Relaxed structures from a DFT study of AlH(CH3)2 adsorbed on Al-terminated Ni2Al3(10-11)

They can include metastable forms and reference structures, such as a clean host or a free molecule. Learned potentials proposed many of the starting structures, and made any amorphous part.

A slab (Al61C2H7Ni30), relaxed in rev-vdW-DF2 with the first 50 atoms held:
100
Lattice="11.7163 0 0 -5.5533 10.3166 0 0 0 25" pbc="T T F"
Al 5.361 1.13 6
Al 1.908 3.193 6
Al -1.546 5.256 6
Al 6.716 7.32 6
Al 3.262 9.383 6
Al 2.685 0.572 6.107
Al 8.154 1.882 6.054
Al -0.769 2.635 6.107
Al 4.7 3.946 6.054
Al 7.493 4.698 6.107
Al 1.246 6.009 6.054
Al 4.039 6.762 6.107
Al -2.208 8.072 6.054
Al 0.585 8.825 6.107
Al 6.055 10.136 6.054
Ni 9.837 0.777 7.418
Ni 6.383 2.841 7.418
Ni 2.929 4.904 7.418
Ni -0.524 6.967 7.418
Ni -3.978 9.031 7.418
Ni 7.162 0.221 7.528
Ni 3.708 2.284 7.528
Ni 0.254 4.348 7.528
Ni -3.2 6.411 7.528
Ni 5.063 8.474 7.528
Al 2.598 0.427 8.839
Al -0.856 2.49 8.839
Al 7.407 4.553 8.839
Al 3.953 6.617 8.839
Al 0.499 8.68 8.839
Al 5.391 1.179 8.892
Al 8.184 1.932 8.946
Al 1.937 3.243 8.892
Al 4.73 3.995 8.946
Al -1.517 5.306 8.892
Al 1.276 6.059 8.946
Al 6.746 7.369 8.892
Al -2.178 8.122 8.946
Al 3.292 9.433 8.892
Al 6.085 10.185 8.946
Ni 7.074 0.074 10.257
Ni 3.62 2.138 10.257
Ni 0.166 4.201 10.257
Ni -3.287 6.264 10.257
Ni 4.975 8.328 10.257
Ni 0.945 1.582 10.366
Ni 9.207 3.645 10.366
Ni 5.753 5.708 10.366
Ni 2.299 7.771 10.366
Ni -1.155 9.835 10.366
Al 8.094 1.801 11.641
Al 1.203 5.918 11.65
Al -2.262 7.985 11.627
Al 6.008 10.049 11.646
Al 2.617 0.457 11.722
Al -0.845 2.51 11.709
Al 4.644 3.849 11.679
Al 7.412 4.561 11.698
Al 3.955 6.624 11.71
Al 0.511 8.702 11.699
Al 5.419 1.218 11.77
Al 1.965 3.291 11.77
Al -1.493 5.347 11.769
Al 6.764 7.399 11.773
Al 3.318 9.476 11.762
Ni 0.849 1.411 13.209
Ni 9.108 3.46 13.18
Ni 5.65 5.535 13.181
Ni 2.185 7.622 13.168
Ni -1.272 9.641 13.158
Ni 9.874 0.861 13.259
Ni 6.41 2.943 13.284
Ni 3.001 4.956 13.313
Ni -0.463 7.05 13.257
Ni -3.944 9.087 13.251
Al 7.967 1.623 14.411
Al 7.581 4.799 14.428
Al 1.132 5.796 14.429
Al -2.381 7.757 14.391
Al 5.889 9.878 14.422
Al 2.692 0.529 14.482
Al 5.296 1.129 14.466
Al -0.752 2.665 14.47
Al 1.879 3.191 14.525
Al -1.491 5.208 14.474
Al 4.056 6.845 14.451
Al 6.68 7.305 14.485
Al 0.603 8.914 14.458
Al 3.229 9.382 14.463
Al 4.649 3.83 14.616
H 2.032 3.078 16.264
Al 3.537 2.21 16.509
H 5.318 4.791 16.459
C 4.729 3.939 16.858
H 5.455 3.4 17.49
H 3.969 4.423 17.496
H 2.645 0.593 18.304
C 3.441 1.352 18.281
H 4.39 0.844 18.517
H 3.237 2.086 19.077

A slab (Al61C2H7Ni30), relaxed in rev-vdW-DF2 with the first 50 atoms held:
100
Lattice="11.7163 0 0 -5.5533 10.3166 0 0 0 25" pbc="T T F"
Al 5.361 1.13 6
Al 1.908 3.193 6
Al -1.546 5.256 6
Al 6.716 7.32 6
Al 3.262 9.383 6
Al 2.685 0.572 6.107
Al 8.154 1.882 6.054
Al -0.769 2.635 6.107
Al 4.7 3.946 6.054
Al 7.493 4.698 6.107
Al 1.246 6.009 6.054
Al 4.039 6.762 6.107
Al -2.208 8.072 6.054
Al 0.585 8.825 6.107
Al 6.055 10.136 6.054
Ni 9.837 0.777 7.418
Ni 6.383 2.841 7.418
Ni 2.929 4.904 7.418
Ni -0.524 6.967 7.418
Ni -3.978 9.031 7.418
Ni 7.162 0.221 7.528
Ni 3.708 2.284 7.528
Ni 0.254 4.348 7.528
Ni -3.2 6.411 7.528
Ni 5.063 8.474 7.528
Al 2.598 0.427 8.839
Al -0.856 2.49 8.839
Al 7.407 4.553 8.839
Al 3.953 6.617 8.839
Al 0.499 8.68 8.839
Al 5.391 1.179 8.892
Al 8.184 1.932 8.946
Al 1.937 3.243 8.892
Al 4.73 3.995 8.946
Al -1.517 5.306 8.892
Al 1.276 6.059 8.946
Al 6.746 7.369 8.892
Al -2.178 8.122 8.946
Al 3.292 9.433 8.892
Al 6.085 10.185 8.946
Ni 7.074 0.074 10.257
Ni 3.62 2.138 10.257
Ni 0.166 4.201 10.257
Ni -3.287 6.264 10.257
Ni 4.975 8.328 10.257
Ni 0.945 1.582 10.366
Ni 9.207 3.645 10.366
Ni 5.753 5.708 10.366
Ni 2.299 7.771 10.366
Ni -1.155 9.835 10.366
Al 8.094 1.813 11.641
Al 1.218 5.925 11.644
Al -2.258 7.985 11.65
Al 5.998 10.063 11.639
Al 2.617 0.467 11.726
Al 5.427 1.217 11.744
Al -0.849 2.511 11.711
Al 4.645 3.845 11.685
Al 3.962 6.635 11.711
Al 6.76 7.426 11.743
Al 0.513 8.696 11.703
Al 1.956 3.29 11.765
Al 7.452 4.619 11.788
Al -1.467 5.347 11.752
Al 3.311 9.476 11.781
Ni 0.829 1.391 13.2
Ni 6.396 2.93 13.233
Ni 9.101 3.46 13.206
Ni 5.656 5.533 13.165
Ni 2.184 7.588 13.217
Ni -3.928 9.113 13.247
Ni -1.27 9.657 13.193
Ni 9.882 0.869 13.284
Ni 3.013 4.97 13.295
Ni -0.451 7.057 13.262
Al 5.256 1.193 14.414
Al 7.949 1.619 14.41
Al -0.687 2.756 14.443
Al 2.009 3.12 14.45
Al -1.617 5.277 14.44
Al 1.066 5.662 14.397
Al 4.11 6.849 14.445
Al 6.781 7.241 14.417
Al -2.342 7.829 14.436
Al 0.627 8.95 14.443
Al 5.878 9.81 14.399
Al 2.679 0.572 14.512
Al 3.242 9.376 14.491
Al 4.676 3.87 14.683
Al 7.487 4.614 14.685
H 4.795 4.069 16.359
Al 6.423 4.394 17.096
H 6.811 1.813 17.41
H 5.684 6.877 17.511
C 6.848 2.709 18.052
C 6.099 6.058 18.12
H 7.862 2.758 18.484
H 7.044 6.424 18.556
H 6.146 2.542 18.886
H 5.401 5.881 18.955

A slab (Al61C2H7Ni30), relaxed in rev-vdW-DF2 with the first 50 atoms held:
100
Lattice="11.7163 0 0 -5.5533 10.3166 0 0 0 25" pbc="T T F"
Al 5.361 1.13 6
Al 1.908 3.193 6
Al -1.546 5.256 6
Al 6.716 7.32 6
Al 3.262 9.383 6
Al 2.685 0.572 6.107
Al 8.154 1.882 6.054
Al -0.769 2.635 6.107
Al 4.7 3.946 6.054
Al 7.493 4.698 6.107
Al 1.246 6.009 6.054
Al 4.039 6.762 6.107
Al -2.208 8.072 6.054
Al 0.585 8.825 6.107
Al 6.055 10.136 6.054
Ni 9.837 0.777 7.418
Ni 6.383 2.841 7.418
Ni 2.929 4.904 7.418
Ni -0.524 6.967 7.418
Ni -3.978 9.031 7.418
Ni 7.162 0.221 7.528
Ni 3.708 2.284 7.528
Ni 0.254 4.348 7.528
Ni -3.2 6.411 7.528
Ni 5.063 8.474 7.528
Al 2.598 0.427 8.839
Al -0.856 2.49 8.839
Al 7.407 4.553 8.839
Al 3.953 6.617 8.839
Al 0.499 8.68 8.839
Al 5.391 1.179 8.892
Al 8.184 1.932 8.946
Al 1.937 3.243 8.892
Al 4.73 3.995 8.946
Al -1.517 5.306 8.892
Al 1.276 6.059 8.946
Al 6.746 7.369 8.892
Al -2.178 8.122 8.946
Al 3.292 9.433 8.892
Al 6.085 10.185 8.946
Ni 7.074 0.074 10.257
Ni 3.62 2.138 10.257
Ni 0.166 4.201 10.257
Ni -3.287 6.264 10.257
Ni 4.975 8.328 10.257
Ni 0.945 1.582 10.366
Ni 9.207 3.645 10.366
Ni 5.753 5.708 10.366
Ni 2.299 7.771 10.366
Ni -1.155 9.835 10.366
Al 4.653 3.881 11.623
Al 1.195 5.919 11.64
Al -2.253 7.988 11.632
Al 5.999 10.052 11.646
Al 2.61 0.433 11.696
Al 8.092 1.793 11.692
Al -0.844 2.526 11.723
Al 7.404 4.547 11.732
Al 3.99 6.657 11.73
Al 0.513 8.715 11.72
Al 3.322 9.476 11.74
Al 5.408 1.24 11.777
Al 1.96 3.277 11.76
Al -1.487 5.345 11.755
Al 6.774 7.419 11.754
Ni 2.203 7.592 13.149
Ni 9.876 0.845 13.246
Ni 0.846 1.412 13.16
Ni 9.096 3.457 13.218
Ni 2.958 4.986 13.227
Ni 5.635 5.51 13.217
Ni -1.284 9.6 13.217
Ni -0.468 7.049 13.257
Ni -3.927 9.138 13.271
Ni 6.475 2.931 13.48
Al 4.387 3.529 14.311
Al 2.767 0.733 14.421
Al 5.404 0.996 14.436
Al -1.41 5.167 14.437
Al 1.146 5.829 14.448
Al 6.568 7.4 14.435
Al -2.468 7.642 14.364
Al 3.294 9.315 14.419
Al 5.926 9.96 14.445
Al -0.765 2.616 14.495
Al 1.778 3.233 14.461
Al 7.655 4.976 14.453
Al 4.023 6.747 14.513
Al 0.652 8.841 14.488
Al 8.114 1.587 14.601
Al 6.605 3.119 16.094
H 7.452 4.625 16.131
H 9.04 1.325 16.616
C 8.145 1.921 16.872
H 4.48 4.045 17.322
H 7.544 1.263 17.52
H 8.556 2.754 17.471
C 5.267 3.305 17.539
H 4.767 2.348 17.755
H 5.785 3.641 18.453

A slab (Al61C2H7Ni30), relaxed in rev-vdW-DF2 with the first 50 atoms held:
100
Lattice="11.7163 0 0 -5.5533 10.3166 0 0 0 25" pbc="T T F"
Al 5.361 1.13 6
Al 1.908 3.193 6
Al -1.546 5.256 6
Al 6.716 7.32 6
Al 3.262 9.383 6
Al 2.685 0.572 6.107
Al 8.154 1.882 6.054
Al -0.769 2.635 6.107
Al 4.7 3.946 6.054
Al 7.493 4.698 6.107
Al 1.246 6.009 6.054
Al 4.039 6.762 6.107
Al -2.208 8.072 6.054
Al 0.585 8.825 6.107
Al 6.055 10.136 6.054
Ni 9.837 0.777 7.418
Ni 6.383 2.841 7.418
Ni 2.929 4.904 7.418
Ni -0.524 6.967 7.418
Ni -3.978 9.031 7.418
Ni 7.162 0.221 7.528
Ni 3.708 2.284 7.528
Ni 0.254 4.348 7.528
Ni -3.2 6.411 7.528
Ni 5.063 8.474 7.528
Al 2.598 0.427 8.839
Al -0.856 2.49 8.839
Al 7.407 4.553 8.839
Al 3.953 6.617 8.839
Al 0.499 8.68 8.839
Al 5.391 1.179 8.892
Al 8.184 1.932 8.946
Al 1.937 3.243 8.892
Al 4.73 3.995 8.946
Al -1.517 5.306 8.892
Al 1.276 6.059 8.946
Al 6.746 7.369 8.892
Al -2.178 8.122 8.946
Al 3.292 9.433 8.892
Al 6.085 10.185 8.946
Ni 7.074 0.074 10.257
Ni 3.62 2.138 10.257
Ni 0.166 4.201 10.257
Ni -3.287 6.264 10.257
Ni 4.975 8.328 10.257
Ni 0.945 1.582 10.366
Ni 9.207 3.645 10.366
Ni 5.753 5.708 10.366
Ni 2.299 7.771 10.366
Ni -1.155 9.835 10.366
Al 8.107 1.818 11.623
Al 4.649 3.856 11.64
Al 1.201 5.925 11.632
Al -2.264 7.989 11.646
Al 2.61 0.463 11.724
Al -0.858 2.484 11.732
Al 7.444 4.594 11.73
Al 3.967 6.652 11.72
Al 6.776 7.413 11.74
Al 0.51 8.687 11.696
Al 5.993 10.046 11.692
Al 5.414 1.214 11.76
Al 1.967 3.281 11.755
Al -1.489 5.356 11.754
Al 3.308 9.494 11.777
Ni 5.657 5.529 13.149
Ni 0.833 1.393 13.218
Ni 6.412 2.923 13.227
Ni 9.089 3.446 13.217
Ni 2.17 7.536 13.217
Ni -3.94 9.098 13.246
Ni -1.253 9.665 13.16
Ni 2.986 4.986 13.257
Ni -0.473 7.075 13.271
Ni 9.929 0.868 13.48
Al 7.84 1.464 14.31
Al 2.045 3.103 14.437
Al 4.601 3.766 14.448
Al -1.695 5.337 14.435
Al 0.986 5.578 14.363
Al 6.747 7.252 14.419
Al -2.337 7.896 14.445
Al 0.668 8.987 14.42
Al 3.306 9.248 14.436
Al 2.688 0.552 14.496
Al 5.231 1.17 14.461
Al -0.606 2.914 14.452
Al 7.477 4.684 14.513
Al 4.106 6.776 14.489
Al 6.015 9.841 14.601
Al 10.058 1.058 16.093
H -0.81 2.563 16.13
H -4.786 9.57 16.622
C 6.041 10.176 16.873
H 7.938 1.998 17.313
H 0.296 0.692 17.468
C 8.717 1.25 17.534
H 5.435 9.527 17.524
H 8.209 0.298 17.748
H 9.236 1.583 18.45

A slab (Al61C2H7Ni30), relaxed in rev-vdW-DF2 with the first 50 atoms held:
100
Lattice="11.7163 0 0 -5.5533 10.3166 0 0 0 25" pbc="T T F"
Al 5.361 1.13 6
Al 1.908 3.193 6
Al -1.546 5.256 6
Al 6.716 7.32 6
Al 3.262 9.383 6
Al 2.685 0.572 6.107
Al 8.154 1.882 6.054
Al -0.769 2.635 6.107
Al 4.7 3.946 6.054
Al 7.493 4.698 6.107
Al 1.246 6.009 6.054
Al 4.039 6.762 6.107
Al -2.208 8.072 6.054
Al 0.585 8.825 6.107
Al 6.055 10.136 6.054
Ni 9.837 0.777 7.418
Ni 6.383 2.841 7.418
Ni 2.929 4.904 7.418
Ni -0.524 6.967 7.418
Ni -3.978 9.031 7.418
Ni 7.162 0.221 7.528
Ni 3.708 2.284 7.528
Ni 0.254 4.348 7.528
Ni -3.2 6.411 7.528
Ni 5.063 8.474 7.528
Al 2.598 0.427 8.839
Al -0.856 2.49 8.839
Al 7.407 4.553 8.839
Al 3.953 6.617 8.839
Al 0.499 8.68 8.839
Al 5.391 1.179 8.892
Al 8.184 1.932 8.946
Al 1.937 3.243 8.892
Al 4.73 3.995 8.946
Al -1.517 5.306 8.892
Al 1.276 6.059 8.946
Al 6.746 7.369 8.892
Al -2.178 8.122 8.946
Al 3.292 9.433 8.892
Al 6.085 10.185 8.946
Ni 7.074 0.074 10.257
Ni 3.62 2.138 10.257
Ni 0.166 4.201 10.257
Ni -3.287 6.264 10.257
Ni 4.975 8.328 10.257
Ni 0.945 1.582 10.366
Ni 9.207 3.645 10.366
Ni 5.753 5.708 10.366
Ni 2.299 7.771 10.366
Ni -1.155 9.835 10.366
Al 8.106 1.801 11.646
Al 1.197 5.928 11.645
Al -2.262 7.994 11.642
Al 6.011 10.05 11.642
Al 5.432 1.229 11.731
Al -0.841 2.512 11.712
Al 1.961 3.302 11.731
Al 4.644 3.852 11.68
Al 7.418 4.569 11.711
Al 3.961 6.635 11.712
Al 0.511 8.704 11.712
Al 2.632 0.483 11.758
Al -1.493 5.348 11.773
Al 6.768 7.406 11.77
Al 3.317 9.474 11.772
Ni 0.841 1.391 13.195
Ni 9.107 3.461 13.198
Ni 5.65 5.535 13.201
Ni 2.185 7.596 13.197
Ni -1.274 9.654 13.198
Ni 9.883 0.865 13.274
Ni 6.41 2.938 13.277
Ni 3.002 4.973 13.277
Ni -0.469 7.05 13.274
Ni -3.935 9.104 13.268
Al 5.305 1.14 14.394
Al 7.968 1.615 14.413
Al 1.942 3.148 14.395
Al 1.099 5.72 14.412
Al -2.369 7.792 14.424
Al 5.886 9.864 14.425
Al -0.709 2.706 14.459
Al 7.546 4.762 14.469
Al -1.541 5.229 14.479
Al 4.068 6.836 14.471
Al 6.702 7.301 14.476
Al 0.62 8.912 14.46
Al 3.237 9.374 14.478
Al 2.676 0.56 14.581
Al 4.629 3.826 14.609
H 4.571 3.724 16.315
Al 3.646 2.226 16.733
H 5.939 0.999 17.301
H 1.578 3.806 17.282
C 4.97 1.183 17.788
C 2.103 2.96 17.751
H 1.353 2.174 17.938
H 4.547 0.201 18.056
H 5.167 1.733 18.725
H 2.482 3.305 18.729
